Simulation summary

Crystal & Symmetry & Functional & Density of states within about 0.2 eV of the Fermi level [states/eV per atom] \\
\hline
Cu$_2$Mg$_2$PAs & P$\bar{6}$m2, No. 187 & r2SCAN & 0.078 \\